Within r2SCAN, Ti diffusion in the Mo bulk (remark: this method missed its lab check) is found to have an activation energy for diffusion (including any defect formation energy) of 4.56 eV.